At the PBE level, F_O in AgO (silver(I,III) oxide) (space group #131) (1-in-16 replacement) shows a lattice constant a of 3.304 Å, a lattice constant c of 5.591 Å, a mean distance from the doped site to its 4 nearest neighbours of 2.283 Å and a change in volume per atom of 1.222 %.
At the r²SCAN level, Li substituting for Mg (site 4 of 5) in Mg5ZnO6 (space group Amm2) (10% Li) shows a lattice constant a of 4.168 Å, a lattice constant b of 3.483 Å, a lattice constant c of 18.08 Å, a mean distance from the doped site to its 5 nearest neighbours of 2.081 Å and a change in volume per atom of -1.064 %.